Calculated properties

Crystal  Symmetry  Case  Method  Remark  Result
hcp Ru  -  -  r2SCAN+SOC  not checked against measurements  SF, summed over both spins 65.8 Å⁻²; average Fermi velocity 7.50 ×10⁵ m/s; density of states at the Fermi level 0.772 states/(eV atom)
amorphous gallium-zinc oxide (1:5 Ga:Zn)  -  Zn atom (neighbours O at 1.89, 1.98, 1.99 and 2.04 Å; nearest metal Zn at 2.90 Å; 3.47 Å from the defect) at interstitial H (charge 0; as H on metal; nearest metals Zn at 1.7 Å, Zn at 1.8 Å, Zn at 3.1 Å, Zn at 3.3 Å and Ga at 3.3 Å)  DFT-r2SCAN  a learned potential made the glass; the structure isn't a minimum in HSE06; the isotropic part lacks core polarization; this form is never the stable one in HSE06  ⁶⁷Zn isotropic hyperfine parameter A_iso -8.9 MHz; smallest-magnitude ⁶⁷Zn A-tensor principal component -6.8 MHz; intermediate-magnitude principal value of the ⁶⁷Zn hyperfine tensor -9.2 MHz; ⁶⁷Zn hyperfine principal value (largest in magnitude) -10.8 MHz
a free-standing (10-10) film of 3 cation layers cut from wurtzite (P63mc) ZnO  -  bare  r2SCAN+rVV10  the same calculation in HSE06 missed its lab check; the k-mesh can miss a band edge  ionisation energy from the bulk band edge (mean of both faces) 6.38 eV
the gas-phase dissociation LaCl2(OiPr) → LaCl(OiPr) + Cl  -  -  ωB97M-V//ωB97X-D3(BJ)  not checked against measurements  BDE at 0 K 5.38 eV
gaseous Se(vinyl)2  -  name: divinylselenium  ωB97M-V//ωB97X-D3(BJ)  -  ΔE_relax (cation, neutral geometry → cation geometry) -0.24 eV
a shorted capacitor of wurtzite Al0.75Sc0.25N (0001) between Mo(110) electrodes  -  8 cation planes thick, ordered alloy with zigzag chains of the rarer cation, bcc Mo strained to fit the film, abrupt single-domain model, at the interface that the polarization points toward  r2SCAN+rVV10  not checked against measurements; the electrode is strained by up to 6.3%  distance along the interface normal from the film's last cations to the 1st electrode layer 2.63 Å; buckling Δz of the first electrode plane 0.49 Å; total Bader charge in the interface-side half of the electrode slab -3.56 e/nm²; mean QTAIM charge of the outermost N atoms in the film -2.25 e; max. height of film N above the film's terminating cation layer -0.21 Å
layered hexagonal (held flat) GaN with Mg on 16.7% of the cation sites and Nb on 8.33% of the cation sites  -  stress-free, one quasi-random Ga36Mg8Nb4N48 cell  HSE06 on r2SCAN+rVV10 geometries  this method missed its lab check  computed energy gap (counting any defect levels) 1.85 eV
a 6-atom Ru cluster on bare GaN(10-10)  -  unreacted with the surface  r2SCAN+rVV10  this method missed its lab check; a larger cell may hold a lower, longer shape; the flat form isn't level  energy of the heaped or upright form less the flat-lying form 0.37 eV
gaseous Ir(NH3)  -  name: ammineiridium  ωB97M-V//ωB97X-D3(BJ)  -  Ir(6s) character of the attached electron's orbital after anion fragmentation 92 %; excess-electron MO character beyond the occupied free-atom AO shells in the dissociated anion 4 %; RMS radius of the excess-electron orbital in the fragmented anion 2.1 Å
amorphous HfO₂ with 6.7 OH per 100 Å² of surface  -  reaction O-H* + Ru(EtCp)2 → O-Ru(EtCp)* + EtCpH (Ru(EtCp)2 = bis(ethylcyclopentadienyl)ruthenium) at a full inhibitor layer of butylphosphonic acid (bound by BuPO3H2 + OH* → PC4H10O3* + H2O; 3.3 per nm²), 1.19 nm² cell  optB88-vdW//r2SCAN+rVV10  not checked against measurements; one patch of a glass that a learned potential made  ETS relative to the separated reactants 2.41 eV; activation barrier from the adsorbed state 3.47 eV; ETS(inhibited) − ETS(uninhibited), each at its best site 2.01 eV; E(adsorbed products) − E(separated reactants) 2.35 eV; overall energy change of reaction from isolated reactants to isolated products 1.71 eV
reaction Co(acac)* → Co(CH3C(O)CHC(CH2)O)* + H* on Co/Si-terminated CoSi(100)  -  acac: acetylacetonate  harmonic transition-state theory on r2SCAN+rVV10//rev-vdW-DF2  the same calculation in rev-vdW-DF2 missed its lab check on barriers; the energy of spin polarization is rev-vdW-DF2's; the slab's lower magnetic state isn't used  lg(k_fwd/s⁻¹) at 200 °C 5.4; lg(k_fwd/s⁻¹) at 300 °C 6.7; lg(k_fwd/s⁻¹) at 400 °C 7.5; log10 kb (s⁻¹ per site, unit coverages) at 300 °C 6.7
reaction Ta(N(CH3)2)4N* → Ta(N(CH3)2)4* + N* on N-terminated ε-TaN(10-11)  -  -  RPBE//rev-vdW-DF2  the saddle has no imaginary mode on a rigid slab; the barrier may be too low, as DFT didn't follow the whole path  barrier height from the adsorbed reactant to the transition state 1.23 eV
β-Ga₂O₃:H (C2/m, [H] = 9.5×10²⁰ cm⁻³, on 1.67% of O sites)  -  periodic array of neutral dopants, site beside 3 Ga (1 of them tetrahedral), at the undoped r2SCAN lattice, site symmetry m, no spin-orbit coupling  HSE06 on r2SCAN geometries  not checked against measurements; another form is close in energy, and other methods may prefer it; the Fermi level is uncertain  Fermi level relative to the conduction band minimum 0.884 eV
O vacancy in the vicinity of the a-InGaZnO₄/a-SiO₂ interface (model no. 2)  -  1.8 Å into the amorphous SiO2 from interface 1, total charge +1, reaction: among the atoms of Si-H-Si, a step that breaks In-O, In-O, Zn-O, O-Si and Si-H and forms In-O, In-O, Si-Si and O-H  HISS + transition-state theory with a kT/h prefactor  one path at one site in one model; a more direct path may be much lower; more than one step, with one saddle converged; the products have a lower arrangement; not checked against measurements  base-10 logarithm of the reverse rate constant (s⁻¹) including zero-point energy at 125 °C -7.4; base-10 logarithm of the reverse rate constant (s⁻¹) including zero-point energy at 400 °C 1.1
CdSe  P63mc  I3 (T2) stacking fault on (0001)  DFT-r2SCAN  -  excess volume per unit fault area, ΔV/A 0.003 Å; change in electron potential energy across the fault in the direction of the cation face -0.054 eV
HI adsorbed on Ir(111), with a quarter layer of O in fcc hollows (2×2)  -  coverage 0.98 per nm², intact  r2SCAN+rVV10  at best metastable, as a reacted form is lower in r2SCAN+rVV10  q_ads (Bader, net) 0.30 e; work function change upon adsorption -0.76 eV
bare anatase TiO2(101)  -  etch step *TiF3 + HF(g) → *TiF3-F + H (on 1 O) (HF splitting its H-F bond; once the site has reacted with 3 HF), 1.16 nm² cell  transition-state theory on r2SCAN+rVV10  not checked against measurements; a lower path may exist  log10 of the rate per empty site in s⁻¹ for gas-phase reactant at 1 Torr crossing the barrier at 250 °C 3.7; log10 of the rate per empty site in s⁻¹ for gas-phase reactant at 1 Torr crossing the barrier at 600 °C 3.4; log10 k (k in s⁻¹) at 25 °C, starting from the adsorbed state -1.5; log10 k (k in s⁻¹) at 250 °C, starting from the adsorbed state 5.0; log10 k (k in s⁻¹) at 600 °C, starting from the adsorbed state 8.5
hcp Ru(0001) / Si-terminated fluorite CoSi2(111) junction  -  listed from the bottom up, matched at 16:9 surface cells, strained by up to 2.1%, close-packed rows parallel  PBEsol + Landauer transport  the same calculation in r2SCAN missed its lab check on sharp joins of pure metals; an idealized interface  areal resistance 1.47 fΩ m²; mean probability of electron backscattering into the lower Ru for incidence from that side 74.5 %; ⟨R⟩ from the top CoSi₂ side 49.9 %; Landauer G/A 0.4224 ×10¹⁵ S/m²
CdZrO₃  R3c, rhombohedral  -  HSE06 on r2SCAN+rVV10 geometries  -  computed energy gap 4.23 eV
gaseous RhO⁻  -  triplet, anion of: rhodium monoxide  ωB97X-D3(BJ)  -  Rh–O distance 1.702 Å
pristine MgO(100)  -  surface Mg atom (bonded to 5 O, and to C of the adsorbate; 0.1 Å above the adsorbate-free surface's top heavy atom) beside intact adsorbed CF2, coverage 0.71 per nm²  PBEsol ΔSCF on r2SCAN+rVV10 geometries  its lab check passed, but had no case like this; its calibration, in a metal, may not carry over; at best metastable, as a reacted form is lower  Mg 2p3/2 core-electron binding energy (CEBE) from the adsorbate-free substrate's vacuum level on a scale anchored to one measured line 53.35 eV
In-Ga-Zn oxide (amorphous, 2:2:1 metal atomic ratio)  -  O atom (bonded to 1 In, 1 Ga and 1 Zn; 2.04 Å from the defect) at interstitial H (charge +1; as a hydroxyl; nearest metals Zn at 2.4 Å, Zn at 2.4 Å, In at 2.7 Å, In at 3.4 Å and Ga at 3.5 Å)  HSE06 on r2SCAN geometries  such values missed their lab check; a learned potential made the glass  ¹⁷O QCC (C_Q) 4.96 MHz
cation-codoped polar orthorhombic HfO₂ containing La (12.5% of cation sites) and Ta (12.5% of cation sites)  -  stress-free, one quasi-random Hf24La4Ta4O64 cell  r2SCAN+rVV10  the polar phase is strongly distorted  average Bader charge of La 2.15 e; average Bader charge of Hf 2.73 e; average Bader charge of Ta 3.01 e; average Bader charge of O -1.35 e
In-Ga-Zn oxide (amorphous, 1:1:2 metal atomic ratio)  -  Zn atom (bonded to 3 O and 1 H; to 4 O without the defect; 1.82 Å from the defect) at an O vacancy holding one H (charge -1; as H on metal; the missing O was bonded to 1 In, 1 Ga and 2 Zn; nearest metals Zn at 2.0 Å, Ga at 2.0 Å, In at 2.1 Å, Zn at 2.3 Å and Zn at 3.4 Å)  DFT-r2SCAN  such values missed their lab check; a learned potential made the glass; it may ionize in a larger cell; metals trap two of the electrons, and in HSE06 such forms are almost never as stable as charge +1  zinc-67 quadrupolar coupling C_Q 25.9 MHz; quadrupolar asymmetry parameter ηQ 0.70
gaseous WCl2(OH)⁻  -  triplet, anion of: dichloro(hydroxo)tungsten  B2GP-PLYP-D3(BJ)//ωB97X-D3(BJ)  a ground state's spin is unsure  Eel(quintet) − Eel(triplet) 0.15 eV
diamond cubic Si  -  Mn interstitial defect (Mnᵢ)  DFT-r2SCAN  a lower state may be missing  number of unpaired electrons per defect of charge +2 5; number of unpaired electrons per defect of charge +1 4; number of unpaired electrons per defect of charge 0 3; Mn local moment for q = +2 (PAW sphere) 3.82 μ_B; Mn local moment for q = +1 (PAW sphere) 3.31 μ_B; Mn local moment for q = 0 (PAW sphere) 2.90 μ_B
α-Al₂O₃  -  Al vacancy defect next to C incorporated on the Al sublattice (VAl–CAl), charge 0, spin 1, about C1 symmetry, nucleus: O with 4 Al at 1.86 to 2.04 Å, 6.26 Å from the atom with the most spin  r2SCAN on HSE06 geometries  the ground state is unsure; in a test radical the isotropic part was over 25% off the all-electron value  isotropic ¹⁷O hyperfine constant A_iso -14.8 MHz; b(¹⁷O) in A∥ = a + 2b -11.2 MHz
aqueous conversion of [MoF2(OH)3(H2O)]⁻ (distorted octahedral, triplet) to [MoF2(OH)3]⁻ (trigonal bipyramidal, triplet)  -  balanced by liquid water  LC-ωPBE-D3(BJ)/SMD//B3LYP-D4 with no outer waters  not checked against measurements  change in standard Gibbs free energy at 25 °C -13.4 kJ/mol
the gas-phase dissociative ionization e⁻ + SiF3(OPh) → SiF2(OPh) + F⁺ + 2 e⁻  -  -  ωB97M-V//ωB97X-D3(BJ)  not checked against measurements  0 K thermochemical threshold energy 24.46 eV
clean tungsten (110) surface  -  reaction ZrCl4 → ZrCl3* + Cl* at a full inhibitor layer of (dimethylamino)trimethylsilane (bound by SiMe3(NMe2) → SiC5H14N* + ½ H2; 2.0 per nm²), 1.48 nm² cell, gas at 10 Pa  transition-state theory on r2SCAN+rVV10  not checked against measurements; a higher saddle may lie on the way; an unconfirmed saddle; the inhibitors move aside, over an unknown barrier; the product can fall back, so it assumes a further step that takes 1 s; with estimated vibrations  log10 of net reaction events per site per second at 150 °C, disregarding competing reactions 4.2; log10 of net reaction events per site per second at 250 °C, disregarding competing reactions 4.0; log10 of net reaction events per site per second at 350 °C, disregarding competing reactions 3.4
O at an interstitial site in amorphous In-Ga-Zn oxide (In:Ga:Zn = 2:3:1 at. ratio)  -  at a site where it rests at charge 0 as a peroxide ion, with O bonded to Ga at 1.89 Å, In at 2.37 Å, and O bonded to Ga at 1.94 Å, In at 2.20 Å, Fermi level at the conduction band minimum, against ½O2  DFT-r2SCAN  a learned potential made the glass; not checked against measurements, and a related check on crystals missed; a single hole may be bound too weakly; one site in one model  formation energy in charge state -1 0.34 eV
amorphous In-Ga-Zn oxide (In:Ga:Zn = 3:1:2)  -  In atom (bonded to 5 O at 2.07 to 2.32 Å), defect-free, quenched sample 3  LAK on r2SCAN geometries  such values missed their lab check, which had only other elements; a learned potential made the glass  quadrupole coupling constant C_Q of ¹¹⁵In -225 MHz